DFT results

compound  space group  case  method  remark  result
ordered YRe$_2$Si$_{0.5}$Ge$_{0.5}$C  Amm2, No. 38  -  rev-vdW-DF2  doubtful: the cell and its end members may not have kept one structure  energy of mixing from YRe2SiC and YRe2GeC in the Cmcm structure -0.976 meV/atom
ZrGe$_2$ (010)  Cmcm, No. 63  22.3-Å-thick slab  DFT (PBEsol)  -  mean distance to the nearest neighbour 2.690 Å; distance between the film's outermost nuclei 20.35 Å; shortest distance between two atoms 2.605 Å
ordered W$_{0.5}$Mo$_{0.5}$S$_{0.5}$Te$_{1.5}$  Pmc2$_1$, No. 26  sheet, 1 monolayer  vdW-DF-C09  doubtful: it includes the strain energy of another functional's geometry  energy of formation -0.22 eV/atom
W$_2$MoCrN$_4$  Cm, No. 8  C$_{\mathrm{N}}$ center (next to 3 Cr and 3 W), 1 of 12 replaced  r2SCAN meta-GGA  doubtful: it includes the strain energy of another functional's geometry  substitution energy 0.57 eV
Pt$_2$CuAl  P4/mmm, No. 123  Pb$_{\mathrm{Pt}}$ center, 1 of 16 replaced  DFT (PBE)  -  density of states within about 0.4 eV of the Fermi level 0.262 states/eV per atom
rhombohedral Bi  R-3m  (11-20) surface, 9.2 Å film  DFT (PBE)  doubtful  density of states within about 0.2 eV of the Fermi level 0.251 states/eV per atom
GeSi3  P-4m2  B substituting for Si (next to 4 Si), 1 in 24  DFT (PBEsol)  -  lattice constant a 3.838 Å; lattice constant c 5.435 Å; mean distance from the doped site to its 4 nearest neighbours 2.058 Å; change in volume per atom -2.963 %
LiTi$_2$O$_4$  Imm2, No. 44  -  r2SCAN meta-GGA  -  lattice constant a 3.804 Å; lattice constant b 4.033 Å; lattice constant c 9.034 Å